Within DFT (r2SCAN), YNiAl (Pnma) is found to have an electrons per atom (filled shells, Y 4d) of 2.2, a band centre from the Fermi level (filled shells, Y 4d) of -2.36 eV, an electrons per atom (filled shells, Ni 3d) of 8.9, a band centre from the Fermi level (filled shells, Ni 3d) of -2.09 eV, an electrons per atom (filled shells, Al 3p) of 2.4 and a band centre from the Fermi level (filled shells, Al 3p) of -2.73 eV.

Pd2ZnBi (P4/mmm) was studied in DFT (r2SCAN), where its electrons per atom (filled shells, Bi 6p) equals 3.2 and its band centre from the Fermi level (filled shells, Bi 6p) equals -3.79 eV.

Sr2MnPt3Si4 (P-4m2) was studied in DFT (r2SCAN), where its electrons per atom (filled shells, Mn 3d) equals 5.6, its band centre from the Fermi level (filled shells, Mn 3d) equals -2.97 eV, its electrons per atom (filled shells, Pt 5d) equals 9.0, its band centre from the Fermi level (filled shells, Pt 5d) equals -4.13 eV, its electrons per atom (filled shells, Si 3p) equals 3.1 and its band centre from the Fermi level (filled shells, Si 3p) equals -3.42 eV.

Within DFT (r2SCAN), Ga$_{27}$As$_{26}$N (F$\bar{4}$3m, #216) is found to have an electrons per atom (filled shells, As 4p) of 3.6, a band centre from the valence band top (filled shells, As 4p) of -3.02 eV, an electrons per atom (filled shells, N 2p) of 4.1 and a band centre from the valence band top (filled shells, N 2p) of -4.32 eV.

Within r2SCAN+U, NiTiMoO$_{6}$ (P4$_{2}$nm, #102) is found to have an electrons per atom (filled shells, Ni 3d) of 8.2, a band centre from the valence band top (filled shells, Ni 3d) of -2.58 eV, an electrons per atom (filled shells, Ti 3d) of 1.8, a band centre from the valence band top (filled shells, Ti 3d) of -3.61 eV, an electrons per atom (filled shells, Mo 4d) of 3.2 and a band centre from the valence band top (filled shells, Mo 4d) of -4.72 eV.

Within DFT (r2SCAN), Tl$_{8}$Bi (I4/mmm, #139) is found to have an electrons per atom (filled shells, Bi 6p) of 3.0 and a band centre from the Fermi level (filled shells, Bi 6p) of -2.14 eV.

Within DFT (r2SCAN), Nb$_{3}$W$_{4}$Mo$_{4}$ (C2/m, #12) is found to have an electrons per atom (filled shells, Nb 4d) of 4.2, a band centre from the Fermi level (filled shells, Nb 4d) of -2.36 eV, an electrons per atom (filled shells, W 5d) of 4.9, a band centre from the Fermi level (filled shells, W 5d) of -2.66 eV, an electrons per atom (filled shells, Mo 4d) of 5.2 and a band centre from the Fermi level (filled shells, Mo 4d) of -2.58 eV.

Within r2SCAN+U, NiAsO$_{4}$·H$_{2}$O (C2/c, #15) is found to have an electrons per atom (filled shells, Ni 3d) of 8.0, a band centre from the valence band top (filled shells, Ni 3d) of -3.22 eV, an electrons per atom (filled shells, H 1s) of 0.4, a band centre from the valence band top (filled shells, H 1s) of -7.10 eV, an electrons per atom (filled shells, As 4s) of 0.5 and a band centre from the valence band top (filled shells, As 4s) of -8.74 eV.

Within DFT (r2SCAN), Sr$_{2}$MnPd$_{3}$Sb$_{4}$ (P$\bar{4}$m2, #115) is found to have an electrons per atom (filled shells, Sb 5p) of 3.9 and a band centre from the Fermi level (filled shells, Sb 5p) of -3.19 eV.

CoNi5Cu2 (I4/mmm) was studied in DFT (r2SCAN), where its electrons per atom (filled shells, Co 3d) equals 7.7, its band centre from the Fermi level (filled shells, Co 3d) equals -3.33 eV, its electrons per atom (filled shells, Ni 3d) equals 8.8, its band centre from the Fermi level (filled shells, Ni 3d) equals -2.24 eV, its electrons per atom (filled shells, Cu 3d) equals 9.8 and its band centre from the Fermi level (filled shells, Cu 3d) equals -2.95 eV.

Pt2MnIn (Pmmn) was studied in DFT (r2SCAN), where its electrons per atom (filled shells, Pt 5d) equals 9.1, its band centre from the Fermi level (filled shells, Pt 5d) equals -3.54 eV, its electrons per atom (filled shells, Mn 3d) equals 5.4, its band centre from the Fermi level (filled shells, Mn 3d) equals -3.47 eV, its electrons per atom (filled shells, In 5s) equals 1.2 and its band centre from the Fermi level (filled shells, In 5s) equals -6.94 eV.

Within r2SCAN+rVV10, Rb2Pb2PaS6 (C2/m) is found to have an electrons per atom (filled shells, Pa 5f) of 1.6, a band centre from the Fermi level (filled shells, Pa 5f) of -1.30 eV, an electrons per atom (filled shells, S 3p) of 4.6 and a band centre from the Fermi level (filled shells, S 3p) of -1.82 eV.

Zr$_{2}$TiS$_{4}$ (C2/m, #12) was studied in DFT (r2SCAN), where its electrons per atom (filled shells, Zr 4d) equals 3.0, its electrons per atom (filled shells, Ti 3d) equals 2.8, its band centre from the Fermi level (filled shells, Ti 3d) equals -2.35 eV, its electrons per atom (filled shells, S 3p) equals 4.6 and its band centre from the Fermi level (filled shells, S 3p) equals -4.58 eV.

Within r2SCAN+rVV10, Mg$_{5}$TeSe$_{4}$ (I$\bar{4}$m2, #119) is found to have an electrons per atom (filled shells, Te 5s) of 1.8, a band centre from the valence band top (filled shells, Te 5s) of -9.97 eV, an electrons per atom (filled shells, Te 5p) of 5.4, a band centre from the valence band top (filled shells, Te 5p) of -1.43 eV, an electrons per atom (filled shells, Se 4p) of 5.4 and a band centre from the valence band top (filled shells, Se 4p) of -2.11 eV.

TlBi$_{2}$O$_{4}$Br (P4/mmm, #123) was studied in DFT (r2SCAN), where its electrons per atom (filled shells, Bi 6p) equals 1.5, its band centre from the valence band top (filled shells, Bi 6p) equals -3.38 eV, its electrons per atom (filled shells, Br 4p) equals 5.6, its band centre from the valence band top (filled shells, Br 4p) equals -1.68 eV, its electrons per atom (filled shells, O 2p) equals 4.9 and its band centre from the valence band top (filled shells, O 2p) equals -2.55 eV.

Within DFT (r2SCAN), Ti3MnRh2Al3 (P-62m) is found to have an electrons per atom (filled shells, Al 3p) of 2.4 and a band centre from the Fermi level (filled shells, Al 3p) of -3.32 eV.

Within DFT (r2SCAN), FeSe$_5$U$_2$ (C2/c, #15) is found to have an electrons per atom (filled shells, Fe 3d) of 6.3, a band centre from the valence band top (filled shells, Fe 3d) of -3.57 eV, an electrons per atom (filled shells, U 6d) of 2.3, an electrons per atom (filled shells, U 5f) of 2.9, a band centre from the valence band top (filled shells, U 5f) of -0.85 eV and an electrons per atom (filled shells, Se 4p) of 4.5.

Within DFT (r2SCAN), NaSn5 (P-421m) is found to have an electrons per atom (filled shells, Sn 5s) of 1.5, a band centre from the Fermi level (filled shells, Sn 5s) of -7.41 eV, an electrons per atom (filled shells, Sn 5p) of 2.6 and a band centre from the Fermi level (filled shells, Sn 5p) of -2.90 eV.

Y$_{12}$Ni$_{6}$Pb (Im$\bar{3}$, #204) was studied in DFT (r2SCAN), where its electrons per atom (filled shells, Pb 6p) equals 3.3 and its band centre from the Fermi level (filled shells, Pb 6p) equals -2.07 eV.

Within DFT (r2SCAN), CaLaPd$_{4}$Ga$_{2}$ (P$\bar{6}$m2, #187) is found to have an electrons per atom (filled shells, La 5d) of 2.0, a band centre from the Fermi level (filled shells, La 5d) of -2.56 eV, an electrons per atom (filled shells, La 4f) of 0.2, a band centre from the Fermi level (filled shells, La 4f) of -2.41 eV, an electrons per atom (filled shells, Pd 4d) of 9.3 and a band centre from the Fermi level (filled shells, Pd 4d) of -3.27 eV.

SbN$_{2}$Te$_{2}$ (C2/m, #12) was studied in r2SCAN+rVV10, where its electrons per atom (filled shells, Te 5s) equals 1.9, its band centre from the Fermi level (filled shells, Te 5s) equals -10.67 eV, its electrons per atom (filled shells, Te 5p) equals 4.2 and its band centre from the Fermi level (filled shells, Te 5p) equals -2.07 eV.

YRh$_{2}$Sb (P2$_{1}$/m, #11) was studied in DFT (r2SCAN), where its electrons per atom (filled shells, Sb 5p) equals 3.4 and its band centre from the Fermi level (filled shells, Sb 5p) equals -4.28 eV.

CsAc(SeO$_{4}$)$_{2}$ (P$\bar{3}$, #147) was studied in DFT (r2SCAN), where its electrons per atom (filled shells, Cs 5p) equals 6.0, its band centre from the valence band top (filled shells, Cs 5p) equals -5.37 eV, its electrons per atom (filled shells, Ac 6d) equals 1.0, its band centre from the valence band top (filled shells, Ac 6d) equals -2.98 eV, its electrons per atom (filled shells, Ac 5f) equals 0.4 and its band centre from the valence band top (filled shells, Ac 5f) equals -2.14 eV.

TmAgHfS$_{4}$ (Imma, #74) was studied in DFT (r2SCAN), where its electrons per atom (filled shells, Ag 4d) equals 9.8, its band centre from the valence band top (filled shells, Ag 4d) equals -2.98 eV, its electrons per atom (filled shells, Tm 5d) equals 1.8, its electrons per atom (filled shells, Hf 5d) equals 2.5, its electrons per atom (filled shells, S 3p) equals 4.7 and its band centre from the valence band top (filled shells, S 3p) equals -2.78 eV.

TaWMo (P3m1) was studied in DFT (r2SCAN), where its electrons per atom (filled shells, Ta 5d) equals 4.0, its band centre from the Fermi level (filled shells, Ta 5d) equals -2.29 eV, its electrons per atom (filled shells, W 5d) equals 4.9, its band centre from the Fermi level (filled shells, W 5d) equals -2.48 eV, its electrons per atom (filled shells, Mo 4d) equals 5.2 and its band centre from the Fermi level (filled shells, Mo 4d) equals -2.49 eV.

Within DFT (r2SCAN), ScIr3Al2 (P4/mmm) is found to have an electrons per atom (filled shells, Sc 3d) of 1.9, a band centre from the Fermi level (filled shells, Sc 3d) of -3.21 eV, an electrons per atom (filled shells, Ir 5d) of 8.1, a band centre from the Fermi level (filled shells, Ir 5d) of -3.61 eV, an electrons per atom (filled shells, Al 3p) of 2.2 and a band centre from the Fermi level (filled shells, Al 3p) of -5.13 eV.

Ti$_{2}$Fe$_{2}$RhPtGa$_{2}$ (P$\bar{4}$m2, #115) was studied in DFT (r2SCAN), where its electrons per atom (filled shells, Ti 3d) equals 2.8, its band centre from the Fermi level (filled shells, Ti 3d) equals -2.41 eV, its electrons per atom (filled shells, Fe 3d) equals 6.9, its band centre from the Fermi level (filled shells, Fe 3d) equals -1.70 eV, its electrons per atom (filled shells, Rh 4d) equals 8.3 and its band centre from the Fermi level (filled shells, Rh 4d) equals -3.36 eV.

BCaO$_5$W (C2/c, #15) was studied in r2SCAN+U, where its electrons per atom (filled shells, W 5d) equals 3.3, its band centre from the valence band top (filled shells, W 5d) equals -5.35 eV, its electrons per atom (filled shells, B 2p) equals 1.0, its band centre from the valence band top (filled shells, B 2p) equals -6.85 eV, its electrons per atom (filled shells, O 2p) equals 5.0 and its band centre from the valence band top (filled shells, O 2p) equals -4.57 eV.

Rb2SrPu2O7 (Aem2) was studied in r2SCAN+U, where its electrons per atom (filled shells, O 2p) equals 4.8 and its band centre from the valence band top (filled shells, O 2p) equals -2.26 eV.

CoMnPtO$_{6}$ (P$\bar{3}$1c, #163) was studied in r2SCAN+U, where its electrons per atom (filled shells, Co 3d) equals 7.1, its band centre from the Fermi level (filled shells, Co 3d) equals -2.83 eV, its electrons per atom (filled shells, Mn 3d) equals 4.8, its band centre from the Fermi level (filled shells, Mn 3d) equals -4.71 eV, its electrons per atom (filled shells, Pt 5d) equals 7.4 and its band centre from the Fermi level (filled shells, Pt 5d) equals -4.68 eV.

GdZnPO (R$\bar{3}$m, #166) was studied in DFT (r2SCAN), where its electrons per atom (filled shells, P 3p) equals 4.5, its band centre from the valence band top (filled shells, P 3p) equals -2.90 eV, its electrons per atom (filled shells, O 2p) equals 4.9 and its band centre from the valence band top (filled shells, O 2p) equals -4.31 eV.

La$_{3}$AlSe$_{2}$ (Immm, #71) was studied in r2SCAN+rVV10, where its electrons per atom (filled shells, Se 4p) equals 4.5 and its band centre from the Fermi level (filled shells, Se 4p) equals -3.91 eV.